Calculated properties

AuKS (space group No. 63) / PET-OMAD-S (machine-learned potential) (remark: without LO-TO splitting) / maximum zone-center phonon frequency (no LO-TO splitting): 327 cm⁻¹
ordered Ge0.875Si0.125 (space group No. 8), sheared by +2.25% between the [100] and [010] axes / DFT-r2SCAN / lowest zone-center optical phonon frequency (negative if imaginary): 66.43 cm⁻¹
TiAl3-type InPd3 / RPA@r2SCAN / ΔE_f: -0.5 eV atom⁻¹
AlZnTa2 (space group No. 139) / DFT-PBEsol / lowest zone-center optical phonon frequency (negative if imaginary): 100.7 cm⁻¹